Simulation summary

* hexagonal GeO2, magnesium substitutional on germanium (MgGe), charge +1, spin 3/2, about C2 symmetry, nucleus: O with 1 Ge at 1.82 Å and 1 Mg at 1.97 Å, with the most spin, mean of 2 alike: DD-PBE0 on HSE06 geometries (remark: a lower, rearranged state exists; the ground state is unsure) isotropic ¹⁷O HFCC -17.0 MHz, ¹⁷O anisotropic hfi parameter (A∥ − a)/2 -45.6 MHz, ¹⁷O nuclear quadrupole coupling e²Qq/h -15.2 MHz, net unpaired spin inside the atomic Voronoi polyhedron 0.944 electrons
* cubic AlN (F-43m), under [111] uniaxial tensile stress: r2SCAN true stress in tension at 1% strain 4.48 GPa, true stress in tension at 2.5% strain 11.0 GPa, true stress in tension at 5% strain 21.3 GPa, true stress in tension at 7.5% strain 30.2 GPa, true stress in tension at 10% strain 37.4 GPa, true stress in tension at 12.5% strain 42.1 GPa
* the reaction Ru(cymene)(tmm)* → Ru(cymene)* + tmm* on Ru(0001) precovered with 5.0 H per nm², 1.59 nm² cell, cymene: p-cymene, tmm: trimethylenemethane: harmonic transition-state theory on RPBE//rev-vdW-DF2 (remark: the search may have missed a lower arrangement of the layer; any barrier to entering the layer is left out; DFT didn't follow the whole path; may be too fast, as any rise to the separated fragments isn't counted) log10 γ (reaction probability per gas-phase collision with the surface, no blocking by the layer, 300 °C) -18.6
* ferroelectric LiNbO3 (R3c), Ir on Nb's site: HSE06 minimum Ir–O interatomic distance in charge state +4 1.79 Å, iridium displacement from the lattice site in the +4 charge state 0.21 Å, minimum Ir–O interatomic distance in charge state +3 1.78 Å, iridium displacement from the lattice site in the +3 charge state 0.18 Å, minimum Ir–O interatomic distance in charge state +2 1.81 Å, iridium displacement from the lattice site in the +2 charge state 0.15 Å
* interstitial H in amorphous In-Ga-Zn oxide (In:Ga:Zn = 1:4:1), 174-atom sample no. 5: r2SCAN + transition-state theory (remark: a learned potential made the glass; the activation energy is too high, to judge by measurements) trap-limited defect diffusivity at 300 °C as log10(D in cm²/s), EF at the CBM, trapping in charge state -1 -13.0
* tetragonal NbP (I41md), freestanding 1.09-nm-thick (112)-oriented thin film, 10 atomic layers thick, different top and bottom surfaces, ordered adsorption of O (3.4 atoms/nm²) on the Nb-terminated top only, conduction along [1-10] at 300 K, resolved by projecting onto atom-centered spheres: r2SCAN ballistic conductance fraction on the O adatoms 1.4 %, proportion of the total ballistic conductance G_bal in atomic plane 1 from the top (a plane of niobium) 18.2 %, proportion of the total ballistic conductance G_bal in atomic plane 2 from the top (a plane of phosphorus) 1.5 %, proportion of the total ballistic conductance G_bal in atomic plane 3 from the top (a plane of niobium) 13.6 %, proportion of the total ballistic conductance G_bal in atomic plane 4 from the top (a plane of phosphorus) 0.8 %, proportion of the total ballistic conductance G_bal in atomic plane 5 from the top (a plane of niobium) 10.9 %
* H in place of one Rh atom in the top plane of the stepped Rh(211) surface, H sits at the side of the vacancy, whose formation is included: rev-vdW-DF2 (remark: this method missed its lab check on pure metals) replacement energy of Rh by H, with ½ H2(g) as the H source and solid Rh as the Rh reservoir -0.21 eV, segregation energy E_seg with respect to the same type of site at a depth of 4.5 Å (negative if this site is favoured) -2.05 eV
* m-ZrO2(-111) surface, adsorbate-free, reaction InMe3 → InMe2* + Me* (dissociative adsorption), 1.33 nm² supercell: HSE06-D3(BJ)//r2SCAN+rVV10 calculated thin-slab band gap with surface states for the starting surface 5.25 eV, highest occupied orbital energy E_HOMO of the unreacted slab (vacuum level at zero) -7.57 eV, pre-reaction slab LUMO (vs. vacuum) -2.32 eV, calculated band gap of the thin slab with adsorbed products (surface states included) 3.77 eV
* Ge(111) surface with each topmost Ge atom bonded to one H atom, etch step (*Ge)GeH3 → *GeH + GeH2(g) (GeH2 leaving; once the site has reacted with 2 H2), 1.25 nm² surface cell: HSE06-D3(BJ)//r2SCAN+rVV10 (remark: its k-points omit Γ, so the gap may be too wide; may include the relief of strain in an etched pit) calculated thin-slab E_gap incl. surface states after reaction and desorption of any volatile product 1.90 eV, E_HOMO − E_vac of the slab (after the step, any gaseous product desorbed) -4.89 eV, vacuum-aligned lowest unoccupied level of the product slab, free of gaseous products -3.00 eV
* wurtzite BeO, rhodium substitutional on beryllium (RhBe): HSE06 lowest stable charge state -3 e
* amorphous 1:1:2 indium-gallium-zinc oxide, O atom (bonded to 1 In, 1 Ga and 1 Zn; 3.25 Å from the defect) at interstitial H (charge -1; as a hydroxyl; nearest metals Ga at 2.3 Å, Zn at 2.4 Å, In at 3.0 Å, Ga at 3.1 Å and In at 3.1 Å): r2SCAN (remark: not checked against measurements; a learned potential made the glass; it may ionize in a larger cell; metals trap two of the electrons, and in HSE06 such forms are almost never as stable as charge +1; without the cell's charged background, about 0.2 eV higher per unit of positive charge; with the core hole its sign may differ) O 1s binding energy shift in the initial-state approximation, relative to the O mean in the pristine film -0.36 eV, ΔEB(O 1s, initial state) with respect to the same site in the defect-free cell 0.22 eV
* polar orthorhombic ZrO2 (space group 29) with cation-site Zn at 3.12% and compensating O vacancies on 1.56% of the O sublattice, (111)-oriented film at +2% epitaxial strain, biaxial, one Zr31ZnO63 special quasirandom structure, uniform switching through the Pbcm phase, oxygen ions passing through the cation planes: LDA (remark: not checked against measurements) energy barrier to polarisation reversal, ΔEb 141.3 meV per formula unit, E_reversed − E_initial (dopants fixed in place) -1.5 meV per formula unit, spontaneous polarisation along c, taken as half the switched charge 69.5 μC cm⁻²
* 3C-SiC (F-43m), B on Si's site next to C on Si's site, in its lowest form at each charge: HSE06 (remark: not checked against measurements) charge-state transition level (1+/0) referenced to the VBM 0.42 eV, pressure coefficient of the (+1/0) charge transition level with respect to the valence band edge -5 meV/GPa, shift per unit pressure of the (+1/0) trap depth measured from the conduction band edge, EC − ET 2 meV/GPa
* amorphous 2:3:1 indium-gallium-zinc oxide, O atom (bonded to 2 In, 1 Ga and 1 Zn; to 2 In and 1 Ga without the defect; 3.91 Å from the defect) at interstitial H (charge -1; as a hydroxyl; nearest metals Zn at 2.4 Å, Ga at 2.6 Å, In at 2.7 Å, In at 2.8 Å and Ga at 3.0 Å): r2SCAN (remark: not checked against measurements; a learned potential made the glass; it may ionize in a larger cell; metals trap two of the electrons, and in HSE06 such forms are almost never as stable as charge +1; without the cell's charged background, about 0.2 eV higher per unit of positive charge; with the core hole its sign may differ) O 1s binding energy shift in the initial-state approximation, relative to the O mean in the pristine film 0.37 eV, ΔEB(O 1s, initial state) with respect to the same site in the defect-free cell 0.32 eV
* (0001)-oriented α-Al2O3 with a hydroxylated surface, 15.3 bridge-bonded OH per nm², reaction O-H* + (O)2AlEt* → (O)3Al* + C2H6 (later ligand exchange; following O-H* + AlEt3 → O-AlEt2* + C2H6 and then O-H* + O-AlEt2* → (O)2AlEt* + C2H6; the grafted Al is bonded to two O and one OH of the surface), 1.37 nm² surface cell: transition-state theory on HSE06-D3(BJ)//r2SCAN+rVV10 (remark: r2SCAN+rVV10 missed its lab check on barriers) log10 of k in 1/s for the activated step at a temperature of 100 °C -0.6, log10 of k in 1/s for the activated step at a temperature of 200 °C 2.3, log10 of k in 1/s for the activated step at a temperature of 300 °C 4.1, log10 of k in 1/s for the activated step at a temperature of 400 °C 5.4
* aqueous-phase scission of the tungsten–oxygen bond in WO2(OH)-OWO2OH (a molecular model for WO3) by the HF2⁻ ion, 1 additional explicit water molecule(s), 1 M etchant, pathway starting with coordination of the new group to the metal: PBE0-D3(BJ)/SMD//B3LYP-D4 (remark: this method missed its lab check; the metal has fewer neighbors than in many solids, so may react far more easily than its film; the metal may hold too few waters; with so few waters the barrier may be far off; ωB97M-V's barriers on metals are below measured ones; forms with a further bridge, which can be much lower, were left out) overall free-energy barrier ΔG‡ (25 °C, largest climb from the reactants or any earlier minimum) 37.8 kJ/mol, log10 of the Eyring rate constant per bond (s⁻¹) at 25 °C and 1 M etchant 6.2
* gaseous Ge(CF3), name: (trifluoromethyl)germanium: G0W0@ωB97X-D3(BJ)//ωB97X-D3(BJ) (remark: not checked against measurements) ionization energy of occupied level 13, counted from the highest, degenerate levels grouped 23.1 eV, ionization energy of occupied level 14, counted from the highest, degenerate levels grouped 37.8 eV, ionization energy of occupied level 15, counted from the highest, degenerate levels grouped 40.2 eV
* cubic Y2O3 (Ia-3), Cu on Y's site, charge +1, spin 1/2, on the Y site with 6 O at a mean 2.28 Å, about C1 symmetry, nucleus: Cu with 4 O at 1.86 to 1.91 Å, part of the defect, 3.23 Å from the atom with the most spin: DD-PBE0 on HSE06 geometries net unpaired spin inside the atomic Voronoi polyhedron -0.004 electrons
* undercoordinated Ge site (one dangling bond, three bonds to Ge) occupied by As instead of Ge near the interface between a film of GeO2 and its Ge(001) substrate, depth in Ge = 1.4 Å, relative to interface 2: HISS (remark: one site in one model; shallow levels aren't counted) charge state of lowest formation energy over the whole Ge band gap 0.00 e
* splitting of MoO2(OH)-OMoO2OH (MoO3 model cluster) at the Mo–O bond by H2O2 (its O–O bond remaining unbroken) under aqueous conditions, 3 additional explicit waters, etchant concentration 1 mol/L, via initial coordination of the entering group to the metal: ωB97M-V/SMD//B3LYP-D4 (remark: this method missed its lab check; the metal has fewer neighbors than in many solids, so may react far more easily than its film; the metal may hold too few waters; ωB97M-V's barriers on metals are below measured ones; forms with a further bridge, which can be much lower, were left out) gas-phase electronic contribution to the activation free energy at 25 °C 54.7 kJ/mol, continuum solvation component of the Gibbs free energy barrier at 25 °C 4.6 kJ/mol, zero-point vibrational energy (ZPVE) contribution to the Gibbs energy of activation at 25 °C -6.4 kJ/mol, thermal enthalpy contribution to the Gibbs free energy of activation at 25 °C 3.0 kJ/mol, ΔG‡ − ΔH‡ at 25 °C (entropic term, −TΔS‡) -7.8 kJ/mol
* the aqueous cleavage of the Si-N bond of SiF3-N(SiH3)2 (a cluster model of silicon nitride) by water (helped by F⁻), 3 further explicit waters, etchant at 1 mol/L, an alternative to the lowest path found, associative path: r2SCAN-D4/SMD//B3LYP-D4 (remark: this method missed its lab check; ωB97M-V's Si-N barriers are far below those from measured etch rates) overall free-energy barrier ΔG‡ (25 °C, largest climb from the reactants or any earlier minimum) 33.8 kJ/mol
* OH⁻-mediated scission of the Si-O bond in Si(OH)3-OH, in water, no further explicit waters, etchant at 1 mol/L, associative path: DLPNO-CCSD(T)/CBS//B3LYP-D4 plus ωB97M-V/SMD solvation (remark: this method missed its lab check; the change with temperature is unreliable; with so few waters the barrier may be far off) log10 of the Eyring rate constant per bond (s⁻¹) at 80 °C and 1 M etchant 4.0
* gas-phase protolysis Pt(CH3)CpF2 + HF → PtCpF3 + CH4: PW6B95-D3(BJ)//ωB97X-D3(BJ) (remark: the same calculation in ωB97M-V missed its lab check on transition metals' reaction enthalpies) reaction enthalpy ΔHr (298 K) 56.9 kJ/mol
* amorphous In-Ga-Zn oxide (In:Ga:Zn = 1:2:1), O atom (bonded to 1 In, 1 Ga and 1 Zn; 3.17 Å from the defect) at an O vacancy (charge 0; the missing O was bonded to 1 In and 2 Ga; nearest metals Ga at 1.6 Å, Ga at 1.6 Å, In at 2.9 Å, Ga at 3.1 Å and Zn at 3.1 Å): r2SCAN (remark: such values missed their lab check; a learned potential made the glass) ¹⁷O QCC (C_Q) 5.30 MHz, EFG asymmetry parameter η 0.60